Calculated properties

| Crystal | Space group | Functional | Result |
|---|---|---|---|
| tetragonal La7Pt16 | I-42m, #121 | r2SCAN meta-GGA | states at the Fermi level 0.62 per eV per atom |
| rhombohedral SrSiF6 | R-3, #148 | r2SCAN meta-GGA | elastic constant (C11) 32.3 GPa; elastic constant (C12) -3.7 GPa; elastic constant (C13) 8.8 GPa; elastic constant (C33) 46.6 GPa; elastic constant (C44) 27.6 GPa; elastic constant (C14) -11.6 GPa |
| trigonal Ba3CaRe2N6 | P-3m1, #164 | r2SCAN shifted to the HSE06 gap | calculated onset above band gap 0.58 eV; onset of direct absorption at 10 per μm 3.49 eV; direct absorption at 589 nm 0.00 per μm; efficiency of an ideal solar cell 0.5 μm thick by direct absorption 7.4 % |
| trigonal Rb3ScNb2O8 | P-3m1, #164 | r2SCAN meta-GGA | mean electron mass 1.20 m_e |
| monoclinic Fe2TaTe3 | P21/m, #11 | r2SCAN+rVV10 | elastic constant (C46) 14.5 GPa |
| rhombohedral CaPb(CO3)2 | R-3, #148 | r2SCAN meta-GGA | mean Bader charge (Ca) 1.67 e; mean Bader charge (Pb) 1.53 e; mean Bader charge (C) 2.36 e; mean Bader charge (O) -1.32 e |
| orthorhombic Y4Mg2C | Cmmm, #65 | r2SCAN meta-GGA | shear modulus 41.5 GPa; Young's modulus 99.9 GPa; Poisson ratio 0.20; density 3.82 g/cm³; hydrostatic bulk modulus 55.7 GPa; universal anisotropy index 0.33 |
| monoclinic Ge(NH3)2F4 | P21/c, #14 | r2SCAN with spin–orbit coupling | valence spin splitting 0.00 meV; valence spin splitting coefficient α 0.00 eV Å; conduction spin splitting 0.00 meV; conduction spin splitting coefficient α 0.00 eV Å |
| Ti3C2P | P63/mmc | r2SCAN meta-GGA | interband ε2 (0.5 eV) 16; interband ε2 (0.75 eV) 13; interband ε2 (1 eV) 19; interband ε2 (1.25 eV) 22; interband ε2 (1.5 eV) 24; interband ε2 (2 eV) 27 |
| NiAuO2 | R-3m | HSE06 hybrid DFT | calculated band gap 0.00 eV |
| hexagonal CaCoOS | P63mc, #186 | r2SCAN shifted to the HSE06 gap | refractive index at long wavelengths 2.16; electronic permittivity 4.68; refractive index at 589 nm 2.26; birefringence at long wavelengths 0.178; birefringence at 589 nm 0.230; Abbe number 15 |
| triclinic BaFe2(PO4)2 | P1, #1 | r2SCAN+U | mean electron mass 15.00 m_e |
| cubic BaIn4F12 | Im-3m, #229 | HSE06 hybrid DFT | calculated band gap 0.00 eV |
| monoclinic Ba3Ga2Se6 | C2/c, #15 | r2SCAN+rVV10 | distance to the next valence band 0.20 eV |
| orthorhombic Ca2Co2SiC | Immm, #71 | r2SCAN meta-GGA | volume 16.9 Å³/atom |
| MgIn2CrF6 | I4/mmm | r2SCAN+U | site moments (Cr) 3.14 μB |